DFT results

Crystal	System	Functional	Remark	Polar cation–anion off-centring along the film normal in cation layer 2 [Å]	Polar cation–anion off-centring along the film normal in cation layer 3 [Å]	Polar cation–anion off-centring along the film normal in cation layer 4 [Å]	Polar cation–anion off-centring along the film normal in cation layer 5 [Å]	Polar cation–anion off-centring along the film normal in cation layer 6 [Å]	Polar cation–anion off-centring along the film normal in cation layer 7 [Å]
shorted metal-ferroelectric-metal structure of Pca2_1 Hf0.5Zr0.5O2(001) with Mo(110) as top and bottom electrodes	8 cation planes thick, ordered alloy, bcc Mo strained to fit the film, abrupt single-domain model, polarization counted from cubic fluorite, with Zr in place of all the outermost cations at its top interface, polarized toward the top interface, planes counted from the interface that the polarization points away from	r²SCAN+rVV10	not checked against measurements	0.30	0.31	0.31	0.32	0.32	0.33